With HSE06, we obtain for a regular Si-Si bond near the Si₄O₅N₂/Si(001) interface with 2 H atoms added (0.1 Å into the a-Si₄O₅N₂ from interface 2) (remark: one site in one model; a lower state of another sort isn't counted; not checked against measurements) a total binding energy with respect to 2 isolated H atoms (positive = stable), with the charge state held at 0 of 3.92 eV, an E_bind (positive = bound) referenced to 2 H atoms in vacuum, EF = EV of Si of 3.92 eV, an energy released on binding 2 free H atoms, EF at mid-gap of Si of 3.92 eV and a binding energy relative to 2 free H atoms (positive if bound), Fermi level at the CBM of Si of 3.92 eV.
Calculations on an O vacancy with added 2 H near the interface of HfO2 on Si(001) (6.5 Å into the amorphous HfO2 from interface 1, the upper (001) face of Si against HfO2) with r2SCAN (remark: one site in one model; a lower structure may be missing; not checked against measurements) yield a total binding energy with respect to 2 isolated H atoms (positive = stable), with the charge state held at +2 of 5.56 eV, an E_bind (positive = bound) referenced to 2 H atoms in vacuum, EF = EV of Si of 5.56 eV and an energy released on binding 2 free H atoms, EF at mid-gap of Si of 5.56 eV.
With HISS, we obtain for regular Si-Si bond + 2 H, near the SiO₂/Si₀.₅Ge₀.₅(001) interface (Si₀.₅Ge₀.₅ strained to Si) (d_int = 1.6 Å (in Si₀.₅Ge₀.₅, from interface #1)) (remark: one site in one model; the passivant doesn't stay bonded at the defect; the defect moves or rebonds away from this site; its rebonding leaves an atom further out short of a bond; its depth differs with its charge; not checked against measurements) a total binding energy with respect to 2 isolated H atoms (positive = stable), with the charge state held at +1 of 3.93 eV.
Calculations on a V_O carrying 2 extra H atoms near the amorphous SiO₂/orthorhombic HfO₂(100) interface (orthorhombic HfO₂ side, distance to interface 1 = 0.7 Å) with r2SCAN (remark: one site in one model; a lower state of another sort isn't counted; not checked against measurements) yield a total binding energy with respect to 2 isolated H atoms (positive = stable), with the charge state held at +2 of 5.40 eV and a binding energy (positive if bound) relative to 2 free H atoms (Fermi level at mid-gap of orthorhombic HfO2) of 5.40 eV.
Calculations on a Ga vacancy with added 2 H near the interface of Al₂O₃ on GaN(0001) (distance from interface 1 0.8 Å, within GaN, (0001) Ga-face in contact with Al₂O₃) with HISS (remark: one site in one model; the defect moves or rebonds away from this site; includes a wider rearrangement of the stack; a broken-symmetry spin state; not checked against measurements) yield a total binding energy with respect to 2 isolated H atoms (positive = stable), with the charge state held at +1 of 8.29 eV.
Calculations on V_O–2H complex near the interface of a-La₂O₃ on a-SiO₂ (0.5 Å into the a-La₂O₃ from interface 1) with r2SCAN (remark: one site in one model; a nearby site is lower; a lower state of another sort isn't counted; includes a wider rearrangement of the stack; a lower structure may be missing; not checked against measurements) yield a total binding energy with respect to 2 isolated H atoms (positive = stable), with the charge state held at +2 of 5.95 eV and an E_bind(2 H) referenced to free atoms, positive for binding, at EF = midgap of a-La₂O₃ of 5.95 eV.
Calculations on an O vacancy with added 2 H near the interface of amorphous Al2O3 on ZnO(11-20) (0.5 Å into the amorphous Al2O3 from interface 1) with HSE06 (remark: one site in one model; not checked against measurements) yield a total binding energy with respect to 2 isolated H atoms (positive = stable), with the charge state held at 0 of 5.38 eV.